Simulation summary

CaLaFeMoO₆ (Pc)
functional: r2SCAN+U
theoretical lowest direct bandgap: 1.06 eV

Na₄Ni₅O₁₀ (P1̄)
functional: r2SCAN+DMFT at 600 K, paramagnetic
maximum instantaneous local moment along a single axis (DMFT): 1.86 Bohr magnetons
largest persistent on-site moment along one axis in the paramagnetic DMFT solution: 1.81 Bohr magnetons